Computed values

Task: estimate the r2SCAN result for Pb2UP2O10 (space group C2/m) (remark: doubtful).
Answer: hole mass (harmonic mean over directions) 3.944 m_e